{"compound": "AlFI2 on Al/Ni-terminated NiAl(110)", "method": "optB88-vdW//rev-vdW-DF2", "remark": "the same calculation in rev-vdW-DF2 missed its lab check; a bond is so stretched that an adsorbate may be little more than its pieces; some starts fell apart, so it may be short-lived", "energy of adsorption (negative = exothermic) [eV]": -2.13, "formation energy relative to Al(s), HF(g), HI(g) and H2(g) [eV]": -5.44}
{"compound": "gaseous Sn(OtBu)4⁺", "system": "doublet, rearranged, cation of: tetrakis(tert-butoxo)tin", "method": "ωB97X-D3(BJ)", "Sn Hirshfeld charge [e]": 0.77, "Hirshfeld ρs(Sn)": 0.01}
{"compound": "HfF4(100) with a single extra HfF4 formula unit", "system": "reaction HfBr* + 3 F* → HfF3Br(g) at the added Hf atom (originally bonded to 6 F), periodic surface cell, 1.52 nm² in area", "method": "rev-vdW-DF2//r2SCAN+rVV10", "remark": "not checked against measurements", "E_des of the etch product [eV]": 1.31}
{"compound": "NH3 on Cl-terminated Si0.5Ge0.5(100)-(2×1), with one Cl per dimer atom", "system": "molecularly adsorbed at 0.82 per nm²", "method": "HSE06-D3//r2SCAN+rVV10", "remark": "not checked against measurements; one random arrangement of the alloy", "adsorption energy, defined as E(adsorbate/surface) − E(surface) − E(free adsorbate) [eV]": -0.51}
{"compound": "monoclinic O2Zr", "space_group": "P2_1/c", "system": "H at an interstitial site next to H at an interstitial site, charge 0, atom: Zr with 2 H at 2.06 to 2.11 Å and 7 O at 2.09 to 2.27 Å, 2.1 Å from the defect", "method": "PBEsol ΔSCF on r2SCAN geometries", "remark": "such values missed their lab check, which had only other elements", "ΔBE(Zr 3d) vs. defect-free bulk [eV]": -0.03}
{"compound": "amorphous InGaZnO4 quenched at 3 K/ps", "system": "O atom (bonded to 1 In and 2 Ga; 2.28 Å from the defect) at an O vacancy (charge 0; the missing O was bonded to 2 In, 1 Ga and 1 Zn; nearest metals Ga at 1.5 Å, Zn at 1.8 Å, In at 2.0 Å, In at 2.5 Å and Zn at 3.3 Å)", "method": "LAK on r2SCAN geometries", "remark": "such values missed their lab check; a learned potential made the glass", "¹⁷O NMR quadrupolar coupling parameter C_Q [MHz]": 4.42}
{"compound": "alpha-quartz O2Si", "system": "N at an interstitial site, N↑ − N↓ equivalent to 0 μB at q = -1 and 1 μB at q = -2, higher-lying local minimum at q = -1", "method": "HISS", "remark": "a lower electronic state was found; one charge is never the lowest (negative U); one vibration describes it poorly; from an extrapolated curve; such values missed their lab check", "dimensionless Huang–Rhys coupling constant S for the defect relaxing in charge state -2 from its charge -1 geometry": 150}
{"compound": "α-Al2O3", "space_group": "R-3c", "system": "interstitial H next to interstitial O, charge -1, C1 symmetry, local vibrational mode: the highest of 5, mainly a stretch of O-H", "method": "RPBE at r2SCAN's lattice", "remark": "rough, as the stretch pulls hard on its neighbours", "harmonic vibrational frequency (80-site supercell, single k-point) [cm-1]": 2877}
{"compound": "pair of neutral F and Cd atoms in vacuum", "system": "lowest-energy electronic solution found, vs. two non-interacting atoms", "method": "scalar-relativistic CCSD(T)", "remark": "not checked against measurements", "energy relative to the separated atoms at R = 0.5 Å [eV]": 866.6, "energy relative to the separated atoms at R = 0.6 Å [eV]": 480.4, "energy relative to the separated atoms at R = 0.7 Å [eV]": 280.8, "energy relative to the separated atoms at R = 0.8 Å [eV]": 170.8, "energy relative to the separated atoms at R = 0.9 Å [eV]": 106.7, "energy relative to the separated atoms at R = 1 Å [eV]": 67.48}
{"compound": "amorphous Ga-Zn oxide (Ga:Zn = 2:1)", "system": "Zn atom (bonded to 5 O; 2.98 Å from the defect) at an O vacancy holding one H (charge +1; as H on metal; the missing O was bonded to 3 Ga; nearest metals Ga at 1.8 Å, Ga at 2.0 Å, Ga at 2.3 Å, Zn at 3.2 Å and Ga at 3.3 Å)", "method": "LAK on r2SCAN geometries", "remark": "such values missed their lab check; a learned potential made the glass", "QCC C_Q for Zn-67 [MHz]": -17.9}
{"compound": "diffusion of the pair of substitutional As and a vacancy on Si sites along the Σ13 (510)[001] symmetric tilt grain boundary in diamond-cubic Si", "system": "charge 0", "method": "r2SCAN", "remark": "not checked against measurements; a lower path may exist", "activation energy for migration along [1-50] [eV]": 2.63, "excess migration barrier over bulk for the easiest direction [eV]": 1.49, "migration barrier in the easiest direction minus the bulk's, plus the segregation energy [eV]": 0.13}
{"compound": "reaction Me-amd* → CH3NC(CH3)NCH2* + H* on Ru(10-11)", "system": "Me-amd: N,N'-dimethylacetamidinate", "method": "optB88-vdW//rev-vdW-DF2", "remark": "the same calculation in rev-vdW-DF2 missed its lab check", "activation energy (Ea) relative to the adsorbed reactant state [eV]": 0.76}
{"compound": "the gas-phase dissociation ReH4 → ReH3 + H", "method": "r2SCAN-D4//ωB97X-D3(BJ)", "remark": "not checked against measurements; a ground state's spin is unsure", "D_0 [eV]": 2.86}
{"compound": "gas-phase dissociative ionization e⁻ + SbH2Et → SbH2 + C2H5⁺ + 2 e⁻", "method": "B2GP-PLYP-D3(BJ)//ωB97X-D3(BJ)", "remark": "not checked against measurements", "thermodynamic energy threshold E_thr at 0 K [eV]": 10.30}
{"compound": "tetragonal HfO4Si", "space_group": "I4_1/amd", "system": "Si antisite on the Hf site, charge +2, spin 1, about C1 symmetry, nucleus: Si with 5 O at 1.70 to 1.91 Å and 1 Si at 2.52 Å, part of the defect, 2.68 Å from the atom with the most spin", "method": "HSE06", "remark": "a lower, rearranged state exists", "net unpaired spin inside the atomic Voronoi polyhedron [electrons]": -0.004, "l = 1 component of the spin population in the atom's PAW sphere [electrons]": -0.001, "d-orbital spin population in the atom's PAW sphere [electrons]": -0.001}
{"compound": "gas-phase dissociative ionization e⁻ + CuF(vtms) → Cu(vtms)⁺ (rearranged) + F + 2 e⁻", "system": "vtms: vinyltrimethylsilane", "method": "B2GP-PLYP-D3(BJ)//ωB97X-D3(BJ)", "remark": "not checked against measurements", "thermodynamic energy threshold E_thr at 0 K [eV]": 11.25}
{"compound": "an O vacancy in amorphous In-Ga oxide (In:Ga = 3:1)", "system": "180-atom sample no. 7", "method": "r2SCAN", "remark": "a learned potential made the glass; not checked against measurements", "average site energy over all O sites, referenced to the lowest-energy configuration found, q = +2, local relaxation only [eV]": 1.81, "site-to-site standard deviation of the energy across all O sites, charge state +2, local relaxation only [eV]": 0.69}
{"compound": "cubic AsGa", "space_group": "F-43m", "system": "Ga-site Si in the core of the 90° Ga-core Shockley partial, Burgers vector 1/6⟨112⟩, line along ⟨110⟩, glide plane (111), core structure: glide set, with the double-period reconstruction, one defect per 16.0 Å of line", "method": "r2SCAN", "shortest bond length of Si at the dislocation core in the +1 charge state [Å]": 2.37, "Löwdin atomic charge of Si at the dislocation core (defect charge state +1) [e]": 0.27, "distance of the lowest-energy site from the dislocation core centre, charge state +1 [Å]": 1.0, "percentage excess in Voronoi volume, in the pristine core, at its preferred site in charge state +1 [%]": -0.3}
{"compound": "first transition state in the aqueous cleavage of the Si-O bond of Si(OSiH3)3-OH (a cluster model of SiO2) by HF with H3PO4", "system": "3 further explicit waters, etchant at 1 mol/L, its parts already together, associative path; at this point: Si-F forms and H transfer", "method": "B3LYP-D4/C-PCM", "r(Si–O_leaving) [Å]": 1.670, "magnitude of the imaginary frequency ν‡ [cm-1]": 156, "forming Si–F bond distance [Å]": 2.118, "bond angle between the attacking and departing groups [°]": 82}
{"compound": "wurtzite GaN", "space_group": "P6_3mc", "system": "F at an interstitial site next to H at an interstitial site, charge 0, Cs symmetry, local vibrational mode: the 7th highest of 8, in a phonon gap", "method": "r2SCAN", "remark": "its lab check passed, but had no case like this", "H→D isotope shift of the defect's harmonic vibrational frequency [cm-1]": -12.3, "ν(H)/ν(D) (harmonic, H → D at the defect)": 1.026, "harmonic wavenumber shift Δν for ¹⁵N-for-¹⁴N substitution at one nitrogen atom 1.01 Å from the defect's hydrogen [cm-1]": -9.2}
{"compound": "clean NiSi(010) (Pnma setting, b the shortest axis)", "system": "In atom (bonded to Ni of the surface) of reacted InCl3 (split into In (on Ni) and 3 × Cl (on Si)), at a coverage of 0.89/nm²", "method": "RPBE ΔSCF on r2SCAN+rVV10 geometries", "remark": "not checked against measurements; the thin slab distorts; the surface is metastable, as it has a lower form; other products may be lower", "ΔEB(In 3d5/2) relative to In bound to 3 Cl in InCl3(g), with the adsorbate-free work function φ added to the Fermi-referenced EB [eV]": -4.18}
{"compound": "baddeleyite-type HfO2", "system": "oxygen divacancy, charge -3, spin 1/2, on the O site with 4 Hf at a mean 2.20 Å and the O site with 4 Hf at a mean 2.20 Å, about Ci symmetry, nucleus: Hf with 6 O at 2.06 to 2.28 Å, 3.36 Å from the atom with the most spin, mean of 2 alike", "method": "DD-PBE0 on HSE06 geometries", "remark": "hardly checked against measurements for such a metal; the orbital term is left out, and may be large; the isotropic part lacks core polarization", "¹⁷⁷Hf isotropic hyperfine parameter a_iso [MHz]": 34.3, "axial hyperfine constant b of hafnium-177 with A∥ = a + 2b [MHz]": 2.54}
{"compound": "HNEt2 adsorbed on β-Si3N4(0001) with 6.0 NH2 and 6.0 NH per nm²", "system": "coverage 0.67 per nm², intact", "method": "r2SCAN+rVV10", "Bader charge on the adsorbate (net, positive for electron loss) [e]": 0.01, "ΔE_vac on adsorption [eV]": -0.24}
{"compound": "amorphous In-Ga-O with In:Ga = 1:2", "system": "Ga atom (bonded to 4 O; 2.98 Å from the defect) at an O vacancy holding one H (charge +1; as H on metal; the missing O was bonded to 2 In and 1 Ga; nearest metals Ga at 1.9 Å, In at 2.2 Å, In at 2.4 Å, Ga at 3.0 Å and Ga at 3.4 Å)", "method": "r2SCAN", "remark": "not checked against measurements; a learned potential made the glass; without the cell's charged background, about 0.2 eV higher per unit of positive charge; with the core hole its sign may differ", "initial-state Ga 1s core-level binding energy shift relative to the Ga average in the defect-free film [eV]": 0.58, "Ga 1s binding energy shift in the initial-state approximation, relative to the same atom without the defect [eV]": 0.32}